Calculated properties

Task: estimate the r²SCAN result for WNF (P3).
Answer: formation energy with respect to competing phases 28 meV per atom

Q: What does r²SCAN give for Sr3Tm2Si5 (P21/m)?
A: The formation energy with respect to competing phases is 77 meV per atom and the N(E$_F$) is 0.46 per eV per atom.

Task: estimate the r²SCAN result for MoCrSc$_2$N$_5$ (P3m1).
Answer: formation energy with respect to competing phases 66 meV per atom and cohesive energy per atom 5.83 eV per atom

Q: What does r2SCAN+U give for CuMgO2 (C2/m)?
A: The formation energy with respect to competing phases is 28 meV per atom.

Task: estimate the r2SCAN+rVV10 result for Si$_3$PCl (Pmn2$_1$).
Answer: formation energy with respect to competing phases 49 meV per atom

Q: What does r²SCAN give for FeRuO4 (P21/c)?
A: The formation energy with respect to competing phases is 8 meV per atom.

Q: What does r²SCAN give for Ta11Au2C9 (R3m)?
A: The formation energy with respect to competing phases is 14 meV per atom and the N(E$_F$) is 0.32 per eV per atom.

Task: estimate the r²SCAN result for Ni$_2$V$_4$Y$_3$ (Fddd).
Answer: formation energy with respect to competing phases 225 meV per atom and N(E$_F$) 0.98 per eV per atom

Q: What does r2SCAN+rVV10 give for Li2MgAs2 (C2/m)?
A: The formation energy with respect to competing phases is 100 meV per atom and the N(E$_F$) is 0.01 per eV per atom.

Task: estimate the r2SCAN+U result for Ni$_9$Li$_{36}$Ge$_2$O$_{31}$ (C2).
Answer: formation energy with respect to competing phases 42 meV per atom

Q: What does r2SCAN+rVV10 give for Zn$_3$Cu$_2$S$_4$ (C2)?
A: The formation energy with respect to competing phases is 24 meV per atom.

Task: estimate the r2SCAN+rVV10 result for GaCuGeP$_3$ (C2).
Answer: formation energy with respect to competing phases 43 meV per atom, cohesive energy per atom 3.87 eV per atom and N(E$_F$) 0.13 per eV per atom